First-principles data

ScInS2 in No. 166, n-type carriers
functional: r2SCAN + spin-orbit coupling
remark: The undoped crystal's own electrons and holes change the coefficient by 10 μV/K or more up to 10¹⁸ per cm³ at 600 K and up to 10¹⁹ at 900 K, and the second set's often at heavier doping and lower temperature too. Those values, of which some even have their sign reversed, hang on the gap, and on giving electrons and holes the same relaxation time. r2SCAN usually makes a gap too narrow. HSE06 gives these bands a gap of 0.82 eV
highest power factor over relaxation time (with a coefficient of at least 100 microvolt per K, 300 K): 13 ×10¹⁰ W/(m K² s)

Cu2HgSnTe3S in No. 8, n-type carriers
functional: HSE06 + spin-orbit coupling
highest power factor over relaxation time (with a coefficient of at least 100 microvolt per K, 300 K): 2.2 ×10¹⁰ W/(m K² s)
highest power factor over relaxation time (with a coefficient of at least 100 microvolt per K, 600 K): 7.2 ×10¹⁰ W/(m K² s)
highest power factor over relaxation time (with a coefficient of at least 100 microvolt per K, 900 K): 15 ×10¹⁰ W/(m K² s)

C18H24CdN10O6 in No. 2, n-type carriers
functional: r2SCAN + spin-orbit coupling
remark: The electrons are so heavy that they may hop rather than move in bands, which the calculation assumes
highest power factor over relaxation time (300 K): 1.0 ×10¹⁰ W/(m K² s)
highest power factor over relaxation time (600 K): 0.73 ×10¹⁰ W/(m K² s)
highest power factor over relaxation time (900 K): 0.52 ×10¹⁰ W/(m K² s)

Ca2Zr7O16 in R-3, electrons
functional: HSE06 + spin-orbit coupling
highest power factor over relaxation time (300 K): 11 ×10¹⁰ W/(m K² s)
highest power factor over relaxation time (600 K): 11 ×10¹⁰ W/(m K² s)
highest power factor over relaxation time (900 K): 11 ×10¹⁰ W/(m K² s)

ZnRh2Se4 in No. 227, n-type carriers
functional: HSE06 + spin-orbit coupling
highest power factor over relaxation time (with a coefficient of at least 100 microvolt per K, 300 K): 13 ×10¹⁰ W/(m K² s)

BaCa4Se5 in No. 12, holes in the valence band
functional: HSE06 + spin-orbit coupling
highest power factor over relaxation time (300 K): 5.9 ×10¹⁰ W/(m K² s)
highest power factor over relaxation time (600 K): 15 ×10¹⁰ W/(m K² s)
highest power factor over relaxation time (900 K): 25 ×10¹⁰ W/(m K² s)

Rb2SeCl6 in No. 225, holes in the valence band
functional: r2SCAN + spin-orbit coupling
highest power factor over relaxation time (300 K): 21 ×10¹⁰ W/(m K² s)
highest power factor over relaxation time (600 K): 29 ×10¹⁰ W/(m K² s)
highest power factor over relaxation time (900 K): 32 ×10¹⁰ W/(m K² s)

BaGaGeH in No. 156, holes in the valence band
functional: r2SCAN + spin-orbit coupling
remark: The undoped crystal's own electrons and holes change the coefficient by 10 μV/K or more up to 10¹⁸ per cm³ at 600 K and up to 10¹⁹ at 900 K, and the second set's often at heavier doping and lower temperature too. Those values, of which some even have their sign reversed, hang on the gap, and on giving electrons and holes the same relaxation time. r2SCAN usually makes a gap too narrow. HSE06 gives these bands a gap of 0.81 eV
highest power factor over relaxation time (with a coefficient of at least 100 microvolt per K, 300 K): 5.5 ×10¹⁰ W/(m K² s)
highest power factor over relaxation time (with a coefficient of at least 100 microvolt per K, 600 K): 32 ×10¹⁰ W/(m K² s)

TaRhGe in No. 62, n-type carriers
functional: r2SCAN + spin-orbit coupling
remark: The undoped crystal's own electrons and holes change the coefficient by 10 μV/K or more up to 10²⁰ per cm³ at 300 K, up to 10²¹ at 600 K and up to 10²¹ at 900 K, and the second set's often at heavier doping and lower temperature too. Those values, of which some even have their sign reversed, hang on the overlap, and on giving electrons and holes the same relaxation time. HSE06 gives these bands no gap
highest power factor over relaxation time (300 K): 2.1 ×10¹⁰ W/(m K² s)
highest power factor over relaxation time (600 K): 2.7 ×10¹⁰ W/(m K² s)
highest power factor over relaxation time (900 K): 2.5 ×10¹⁰ W/(m K² s)

SrCu2SiSe4 in No. 23, n-type carriers
functional: HSE06 + spin-orbit coupling
highest power factor over relaxation time (300 K): 2.5 ×10¹⁰ W/(m K² s)
highest power factor over relaxation time (600 K): 12 ×10¹⁰ W/(m K² s)
highest power factor over relaxation time (900 K): 28 ×10¹⁰ W/(m K² s)

MgAs4 in P41212, holes
functional: HSE06 + spin-orbit coupling
highest power factor over relaxation time (300 K): 16 ×10¹⁰ W/(m K² s)
highest power factor over relaxation time (600 K): 32 ×10¹⁰ W/(m K² s)
highest power factor over relaxation time (900 K): 41 ×10¹⁰ W/(m K² s)

SrGaAsO in P63mc, electrons
functional: HSE06 + spin-orbit coupling
highest power factor over relaxation time (with a coefficient of at least 100 microvolt per K, 300 K): 7.1 ×10¹⁰ W/(m K² s)
highest power factor over relaxation time (with a coefficient of at least 100 microvolt per K, 600 K): 27 ×10¹⁰ W/(m K² s)
highest power factor over relaxation time (with a coefficient of at least 100 microvolt per K, 900 K): 89 ×10¹⁰ W/(m K² s)

alpha-beryllium dihydride, n-type carriers
functional: HSE06 + spin-orbit coupling
highest power factor over relaxation time (with a coefficient of at least 100 microvolt per K, 300 K): 5.5 ×10¹⁰ W/(m K² s)
highest power factor over relaxation time (with a coefficient of at least 100 microvolt per K, 600 K): 22 ×10¹⁰ W/(m K² s)

Ca2Zn2P3 in No. 12, holes in the valence band
functional: HSE06 + spin-orbit coupling
highest power factor over relaxation time (300 K): 8.2 ×10¹⁰ W/(m K² s)
highest power factor over relaxation time (600 K): 16 ×10¹⁰ W/(m K² s)
highest power factor over relaxation time (900 K): 23 ×10¹⁰ W/(m K² s)

Ca2HfS4 in No. 65, holes in the valence band
functional: HSE06 + spin-orbit coupling
highest power factor over relaxation time (with a coefficient of at least 100 microvolt per K, 300 K): 10 ×10¹⁰ W/(m K² s)

boron subphosphide in No. 166, holes in the valence band
functional: r2SCAN + spin-orbit coupling
highest power factor over relaxation time (300 K): 34 ×10¹⁰ W/(m K² s)
highest power factor over relaxation time (600 K): 69 ×10¹⁰ W/(m K² s)
highest power factor over relaxation time (900 K): 110 ×10¹⁰ W/(m K² s)